Calculations on CaZr(AsO4)2 (I-4m2) with DFT-r2SCAN yield a r.m.s. amplitude of thermal vibration of Ca along the c-axis at T = 298 K of 0.065 Å, an rms displacement of Ca perpendicular to c at 298 K of 0.072 Å, a r.m.s. amplitude of thermal vibration of Zr along the c-axis at T = 298 K of 0.054 Å, an rms displacement of Zr perpendicular to c at 298 K of 0.067 Å, a r.m.s. amplitude of thermal vibration of As along the c-axis at T = 298 K of 0.052 Å and an rms displacement of As perpendicular to c at 298 K of 0.066 Å.

Calculations on GeVO4 (Cmmm) with r2SCAN+U yield a r.m.s. amplitude of vibration of oxygen parallel to the a axis at 298 K of 0.065 Å, a root mean square displacement (RMSD) of O along the crystallographic b axis at 298 K of 0.067 Å and a r.m.s. amplitude of thermal vibration of O along the c-axis at T = 298 K of 0.058 Å.

With DFT-r2SCAN, we obtain for Ca5Pt2 (C2/c, no. 15) a r.m.s. amplitude of vibration of calcium parallel to the a axis at 298 K of 0.121 Å, a root mean square displacement (RMSD) of Ca along the crystallographic b axis at 298 K of 0.124 Å, a r.m.s. amplitude of thermal vibration of Ca along the c-axis at T = 298 K of 0.119 Å, a r.m.s. amplitude of vibration of platinum parallel to the a axis at 298 K of 0.127 Å, a root mean square displacement (RMSD) of Pt along the crystallographic b axis at 298 K of 0.121 Å and a r.m.s. amplitude of thermal vibration of Pt along the c-axis at T = 298 K of 0.101 Å.

Calculations on Cs2LiScCl6 (R-3m, no. 166) with r2SCAN+rVV10 yield a r.m.s. amplitude of thermal vibration of Cs along the c-axis at T = 298 K of 0.154 Å, an rms displacement of Cs perpendicular to c at 298 K of 0.142 Å, a r.m.s. amplitude of thermal vibration of Li along the c-axis at T = 298 K of 0.151 Å, an rms displacement of Li perpendicular to c at 298 K of 0.179 Å, a r.m.s. amplitude of thermal vibration of Sc along the c-axis at T = 298 K of 0.106 Å and an rms displacement of Sc perpendicular to c at 298 K of 0.114 Å.

Calculations on Rb2LiPO4 (Cmc21) with DFT-r2SCAN yield a r.m.s. amplitude of vibration of phosphorus parallel to the a axis at 298 K of 0.088 Å, a root mean square displacement (RMSD) of P along the crystallographic b axis at 298 K of 0.114 Å, a r.m.s. amplitude of thermal vibration of P along the c-axis at T = 298 K of 0.098 Å, a r.m.s. amplitude of vibration of oxygen parallel to the a axis at 298 K of 0.120 Å, a root mean square displacement (RMSD) of O along the crystallographic b axis at 298 K of 0.142 Å and a r.m.s. amplitude of thermal vibration of O along the c-axis at T = 298 K of 0.122 Å.

Calculations on Mg2GaPN4 (Pmn21, no. 31) with DFT-r2SCAN yield a r.m.s. amplitude of vibration of magnesium parallel to the a axis at 298 K of 0.067 Å, a root mean square displacement (RMSD) of Mg along the crystallographic b axis at 298 K of 0.065 Å, a r.m.s. amplitude of thermal vibration of Mg along the c-axis at T = 298 K of 0.074 Å, a r.m.s. amplitude of vibration of gallium parallel to the a axis at 298 K of 0.062 Å, a root mean square displacement (RMSD) of Ga along the crystallographic b axis at 298 K of 0.059 Å and a r.m.s. amplitude of thermal vibration of Ga along the c-axis at T = 298 K of 0.060 Å.

Calculations on La2SnO5 (Pnma) with DFT-r2SCAN yield a r.m.s. amplitude of vibration of oxygen parallel to the a axis at 298 K of 0.117 Å, a root mean square displacement (RMSD) of O along the crystallographic b axis at 298 K of 0.093 Å and a r.m.s. amplitude of thermal vibration of O along the c-axis at T = 298 K of 0.099 Å.

Calculations on Zn2(TeO3)F2 (Pnma) with DFT-r2SCAN yield a r.m.s. amplitude of vibration of zinc parallel to the a axis at 298 K of 0.087 Å, a root mean square displacement (RMSD) of Zn along the crystallographic b axis at 298 K of 0.082 Å, a r.m.s. amplitude of thermal vibration of Zn along the c-axis at T = 298 K of 0.085 Å, a r.m.s. amplitude of vibration of tellurium parallel to the a axis at 298 K of 0.075 Å, a root mean square displacement (RMSD) of Te along the crystallographic b axis at 298 K of 0.073 Å and a r.m.s. amplitude of thermal vibration of Te along the c-axis at T = 298 K of 0.079 Å.

Calculations on YAgTeSe (P21, no. 4) with r2SCAN+rVV10 yield a r.m.s. amplitude of vibration of tellurium parallel to the a axis at 298 K of 0.107 Å, a root mean square displacement (RMSD) of Te along the crystallographic b axis at 298 K of 0.107 Å, a r.m.s. amplitude of thermal vibration of Te along the c-axis at T = 298 K of 0.105 Å, a r.m.s. amplitude of vibration of selenium parallel to the a axis at 298 K of 0.105 Å, a root mean square displacement (RMSD) of Se along the crystallographic b axis at 298 K of 0.107 Å and a r.m.s. amplitude of thermal vibration of Se along the c-axis at T = 298 K of 0.110 Å.

Calculations on Mg2SnO4 (Pbam) with DFT-r2SCAN yield a r.m.s. amplitude of vibration of oxygen parallel to the a axis at 298 K of 0.072 Å, a root mean square displacement (RMSD) of O along the crystallographic b axis at 298 K of 0.072 Å and a r.m.s. amplitude of thermal vibration of O along the c-axis at T = 298 K of 0.069 Å.

With DFT-r2SCAN, we obtain for samsonite (Ag4MnSb2S6) a r.m.s. amplitude of vibration of antimony parallel to the a axis at 298 K of 0.114 Å, a root mean square displacement (RMSD) of Sb along the crystallographic b axis at 298 K of 0.108 Å, a r.m.s. amplitude of thermal vibration of Sb along the c-axis at T = 298 K of 0.111 Å, a r.m.s. amplitude of vibration of sulfur parallel to the a axis at 298 K of 0.115 Å, a root mean square displacement (RMSD) of S along the crystallographic b axis at 298 K of 0.110 Å and a r.m.s. amplitude of thermal vibration of S along the c-axis at T = 298 K of 0.120 Å.

With DFT-r2SCAN, we obtain for LaMg2ZnP3 (P63/mmc, no. 194) a r.m.s. amplitude of thermal vibration of La along the c-axis at T = 298 K of 0.089 Å, an rms displacement of La perpendicular to c at 298 K of 0.075 Å, a r.m.s. amplitude of thermal vibration of Mg along the c-axis at T = 298 K of 0.087 Å, an rms displacement of Mg perpendicular to c at 298 K of 0.102 Å, a r.m.s. amplitude of thermal vibration of Zn along the c-axis at T = 298 K of 0.153 Å and an rms displacement of Zn perpendicular to c at 298 K of 0.104 Å.

Calculations on CuPS3 (P42/mnm, no. 136) with DFT-r2SCAN yield a r.m.s. amplitude of thermal vibration of Cu along the c-axis at T = 298 K of 0.138 Å, an rms displacement of Cu perpendicular to c at 298 K of 0.138 Å, a r.m.s. amplitude of thermal vibration of P along the c-axis at T = 298 K of 0.092 Å, an rms displacement of P perpendicular to c at 298 K of 0.112 Å, a r.m.s. amplitude of thermal vibration of S along the c-axis at T = 298 K of 0.114 Å and an rms displacement of S perpendicular to c at 298 K of 0.124 Å.

Calculations on WMoSe4 (P-6m2, no. 187) with r2SCAN+rVV10 yield a r.m.s. amplitude of thermal vibration of W along the c-axis at T = 298 K of 0.077 Å, an rms displacement of W perpendicular to c at 298 K of 0.061 Å, a r.m.s. amplitude of thermal vibration of Mo along the c-axis at T = 298 K of 0.079 Å, an rms displacement of Mo perpendicular to c at 298 K of 0.063 Å, a r.m.s. amplitude of thermal vibration of Se along the c-axis at T = 298 K of 0.082 Å and an rms displacement of Se perpendicular to c at 298 K of 0.073 Å.

Calculations on SrCu2GeS4 (P3221, no. 154) with DFT-r2SCAN yield a r.m.s. amplitude of thermal vibration of Sr along the c-axis at T = 298 K of 0.104 Å, an rms displacement of Sr perpendicular to c at 298 K of 0.111 Å, a r.m.s. amplitude of thermal vibration of Cu along the c-axis at T = 298 K of 0.125 Å, an rms displacement of Cu perpendicular to c at 298 K of 0.118 Å, a r.m.s. amplitude of thermal vibration of Ge along the c-axis at T = 298 K of 0.084 Å and an rms displacement of Ge perpendicular to c at 298 K of 0.085 Å.

With DFT-r2SCAN, we obtain for hexagonal magnesium diboride a r.m.s. amplitude of thermal vibration of Mg along the c-axis at T = 298 K of 0.072 Å, an rms displacement of Mg perpendicular to c at 298 K of 0.069 Å, a r.m.s. amplitude of thermal vibration of B along the c-axis at T = 298 K of 0.071 Å and an rms displacement of B perpendicular to c at 298 K of 0.060 Å.

With DFT-r2SCAN, we obtain for Mg2CoCr3S8 (R-3m, no. 166) a r.m.s. amplitude of thermal vibration of Mg along the c-axis at T = 298 K of 0.088 Å, an rms displacement of Mg perpendicular to c at 298 K of 0.092 Å, a r.m.s. amplitude of thermal vibration of Co along the c-axis at T = 298 K of 0.070 Å, an rms displacement of Co perpendicular to c at 298 K of 0.073 Å, a r.m.s. amplitude of thermal vibration of Cr along the c-axis at T = 298 K of 0.077 Å and an rms displacement of Cr perpendicular to c at 298 K of 0.077 Å.

Calculations on YInSe2 (R-3m, no. 166) with r2SCAN+rVV10 yield a r.m.s. amplitude of thermal vibration of Y along the c-axis at T = 298 K of 0.108 Å, an rms displacement of Y perpendicular to c at 298 K of 0.089 Å, a r.m.s. amplitude of thermal vibration of In along the c-axis at T = 298 K of 0.209 Å, an rms displacement of In perpendicular to c at 298 K of 0.161 Å, a r.m.s. amplitude of thermal vibration of Se along the c-axis at T = 298 K of 0.105 Å and an rms displacement of Se perpendicular to c at 298 K of 0.100 Å.

Calculations on Cu2ZnO4 (I41/amd, no. 141) with DFT-r2SCAN yield a r.m.s. amplitude of thermal vibration of Cu along the c-axis at T = 298 K of 0.090 Å, an rms displacement of Cu perpendicular to c at 298 K of 0.068 Å, a r.m.s. amplitude of thermal vibration of Zn along the c-axis at T = 298 K of 0.090 Å, an rms displacement of Zn perpendicular to c at 298 K of 0.086 Å, a r.m.s. amplitude of thermal vibration of O along the c-axis at T = 298 K of 0.106 Å and an rms displacement of O perpendicular to c at 298 K of 0.077 Å.

Calculations on K2NiF4-type K2FeF4 with r2SCAN+U yield a r.m.s. amplitude of thermal vibration of K along the c-axis at T = 298 K of 0.110 Å, an rms displacement of K perpendicular to c at 298 K of 0.152 Å, a r.m.s. amplitude of thermal vibration of Fe along the c-axis at T = 298 K of 0.101 Å, an rms displacement of Fe perpendicular to c at 298 K of 0.085 Å, a r.m.s. amplitude of thermal vibration of F along the c-axis at T = 298 K of 0.145 Å and an rms displacement of F perpendicular to c at 298 K of 0.161 Å.

With DFT-r2SCAN, we obtain for Ag4P2S7 (C2/c, no. 15) a r.m.s. amplitude of vibration of silver parallel to the a axis at 298 K of 0.178 Å, a root mean square displacement (RMSD) of Ag along the crystallographic b axis at 298 K of 0.190 Å, a r.m.s. amplitude of thermal vibration of Ag along the c-axis at T = 298 K of 0.183 Å, a r.m.s. amplitude of vibration of phosphorus parallel to the a axis at 298 K of 0.106 Å, a root mean square displacement (RMSD) of P along the crystallographic b axis at 298 K of 0.109 Å and a r.m.s. amplitude of thermal vibration of P along the c-axis at T = 298 K of 0.106 Å.

Calculations on BaPr2In2O7 (P42/mnm, no. 136) with DFT-r2SCAN yield a r.m.s. amplitude of thermal vibration of Ba along the c-axis at T = 298 K of 0.087 Å, an rms displacement of Ba perpendicular to c at 298 K of 0.098 Å, a r.m.s. amplitude of thermal vibration of Pr along the c-axis at T = 298 K of 0.065 Å, an rms displacement of Pr perpendicular to c at 298 K of 0.071 Å, a r.m.s. amplitude of thermal vibration of In along the c-axis at T = 298 K of 0.071 Å and an rms displacement of In perpendicular to c at 298 K of 0.059 Å.

Calculations on Sr2Ni2ZrS5 (C2/m, no. 12) with DFT-r2SCAN yield a r.m.s. amplitude of vibration of zirconium parallel to the a axis at 298 K of 0.094 Å, a root mean square displacement (RMSD) of Zr along the crystallographic b axis at 298 K of 0.088 Å, a r.m.s. amplitude of thermal vibration of Zr along the c-axis at T = 298 K of 0.092 Å, a r.m.s. amplitude of vibration of sulfur parallel to the a axis at 298 K of 0.093 Å, a root mean square displacement (RMSD) of S along the crystallographic b axis at 298 K of 0.089 Å and a r.m.s. amplitude of thermal vibration of S along the c-axis at T = 298 K of 0.091 Å.

Calculations on BaZnP2O7 (P-1) with DFT-r2SCAN yield a r.m.s. amplitude of vibration of phosphorus parallel to the a axis at 298 K of 0.078 Å, a root mean square displacement (RMSD) of P along the crystallographic b axis at 298 K of 0.090 Å, a r.m.s. amplitude of thermal vibration of P along the c-axis at T = 298 K of 0.077 Å, a r.m.s. amplitude of vibration of oxygen parallel to the a axis at 298 K of 0.104 Å, a root mean square displacement (RMSD) of O along the crystallographic b axis at 298 K of 0.114 Å and a r.m.s. amplitude of thermal vibration of O along the c-axis at T = 298 K of 0.099 Å.

Calculations on Cs2NaMnF6 (C2/m, no. 12) with r2SCAN+U yield a r.m.s. amplitude of vibration of manganese parallel to the a axis at 298 K of 0.098 Å, a root mean square displacement (RMSD) of Mn along the crystallographic b axis at 298 K of 0.097 Å, a r.m.s. amplitude of thermal vibration of Mn along the c-axis at T = 298 K of 0.095 Å, a r.m.s. amplitude of vibration of fluorine parallel to the a axis at 298 K of 0.133 Å, a root mean square displacement (RMSD) of F along the crystallographic b axis at 298 K of 0.135 Å and a r.m.s. amplitude of thermal vibration of F along the c-axis at T = 298 K of 0.136 Å.

With DFT-r2SCAN, we obtain for alpha-BP3N6 a r.m.s. amplitude of vibration of boron parallel to the a axis at 298 K of 0.057 Å, a root mean square displacement (RMSD) of B along the crystallographic b axis at 298 K of 0.056 Å, a r.m.s. amplitude of thermal vibration of B along the c-axis at T = 298 K of 0.057 Å, a r.m.s. amplitude of vibration of phosphorus parallel to the a axis at 298 K of 0.047 Å, a root mean square displacement (RMSD) of P along the crystallographic b axis at 298 K of 0.047 Å and a r.m.s. amplitude of thermal vibration of P along the c-axis at T = 298 K of 0.052 Å.

With DFT-r2SCAN, we obtain for Ca4(CN2)N2 (Pnma, no. 62) a r.m.s. amplitude of vibration of calcium parallel to the a axis at 298 K of 0.085 Å, a root mean square displacement (RMSD) of Ca along the crystallographic b axis at 298 K of 0.085 Å, a r.m.s. amplitude of thermal vibration of Ca along the c-axis at T = 298 K of 0.092 Å, a r.m.s. amplitude of vibration of carbon parallel to the a axis at 298 K of 0.098 Å, a root mean square displacement (RMSD) of C along the crystallographic b axis at 298 K of 0.102 Å and a r.m.s. amplitude of thermal vibration of C along the c-axis at T = 298 K of 0.102 Å.

Calculations on Mg2SnS4 (Pnma) with DFT-r2SCAN yield a r.m.s. amplitude of vibration of sulfur parallel to the a axis at 298 K of 0.100 Å, a root mean square displacement (RMSD) of S along the crystallographic b axis at 298 K of 0.102 Å and a r.m.s. amplitude of thermal vibration of S along the c-axis at T = 298 K of 0.093 Å.

With DFT-r2SCAN, we obtain for Ba9Ge4O (I4/m, no. 87) a r.m.s. amplitude of thermal vibration of Ba along the c-axis at T = 298 K of 0.147 Å, an rms displacement of Ba perpendicular to c at 298 K of 0.152 Å, a r.m.s. amplitude of thermal vibration of Ge along the c-axis at T = 298 K of 0.123 Å, an rms displacement of Ge perpendicular to c at 298 K of 0.129 Å, a r.m.s. amplitude of thermal vibration of O along the c-axis at T = 298 K of 0.122 Å and an rms displacement of O perpendicular to c at 298 K of 0.120 Å.

With DFT-r2SCAN, we obtain for LiTiO(AsO4) (Pnma) a r.m.s. amplitude of vibration of lithium parallel to the a axis at 298 K of 0.179 Å, a root mean square displacement (RMSD) of Li along the crystallographic b axis at 298 K of 0.159 Å, a r.m.s. amplitude of thermal vibration of Li along the c-axis at T = 298 K of 0.128 Å, a r.m.s. amplitude of vibration of titanium parallel to the a axis at 298 K of 0.069 Å, a root mean square displacement (RMSD) of Ti along the crystallographic b axis at 298 K of 0.066 Å and a r.m.s. amplitude of thermal vibration of Ti along the c-axis at T = 298 K of 0.070 Å.

With DFT-r2SCAN, we obtain for Na4WO5 (P-1) a r.m.s. amplitude of vibration of sodium parallel to the a axis at 298 K of 0.107 Å, a root mean square displacement (RMSD) of Na along the crystallographic b axis at 298 K of 0.121 Å, a r.m.s. amplitude of thermal vibration of Na along the c-axis at T = 298 K of 0.117 Å, a r.m.s. amplitude of vibration of tungsten parallel to the a axis at 298 K of 0.071 Å, a root mean square displacement (RMSD) of W along the crystallographic b axis at 298 K of 0.084 Å and a r.m.s. amplitude of thermal vibration of W along the c-axis at T = 298 K of 0.064 Å.

Calculations on NaLa2(CO3)3F (P-6m2) with DFT-r2SCAN yield a r.m.s. amplitude of thermal vibration of O along the c-axis at T = 298 K of 0.122 Å, an rms displacement of O perpendicular to c at 298 K of 0.100 Å, a r.m.s. amplitude of thermal vibration of F along the c-axis at T = 298 K of 0.082 Å and an rms displacement of F perpendicular to c at 298 K of 0.164 Å.